Simulation summary

When cubic PtRbCsI6 (space group F-43m) (-2.4% biaxial strain in the (111) plane, other dimensions held) is calculated with r2SCAN (remark: doubtful), the orientationally averaged effective hole mass (harmonic average) is 0.795 m0.
When orthorhombic indium antimonide (InSb) (space group Immm) (-1% biaxial strain in the (100) plane) is calculated with PBE, the near-Fermi-level density of states (DOS, window half-width ≈ 0.2 eV) is 0.418 states/eV per atom, the average Fermi velocity is 11.80 10⁵ m/s, the strain energy Es is 2.017 meV per atom and the avg. in-plane stress (+ = tension) is -0.979 GPa.